Simulation summary

We ran MACE-MPA-0 (machine-learned potential) on AlInCd$_{2}$O$_{5}$ in P6$_{3}$/mmc, hexagonal and found that its wavenumber of the lowest-lying optical phonon at the Brillouin zone centre (negative if imaginary) is 21.41 cm⁻¹.

When GaBSb2 in P3m1 is calculated with revPBE, the wavenumber of the lowest-lying optical phonon at the Brillouin zone centre (negative if imaginary) is 52.17 cm⁻¹.

When cubic cadmium telluride in F$\bar{4}$3m, cubic (+3.6% strain applied along the [001] axis) is calculated with PET-OMat-S+D3(BJ) (machine-learned potential), the wavenumber of the lowest-lying optical phonon at the Brillouin zone centre (negative if imaginary) is 137.9 cm⁻¹.

We ran MACE-MPA-0 (machine-learned potential) on Hg$_{2}$Cd$_{4}$STe$_{5}$ in P3m1, trigonal and found that its wavenumber of the lowest-lying optical phonon at the Brillouin zone centre (negative if imaginary) is 15.53 cm⁻¹.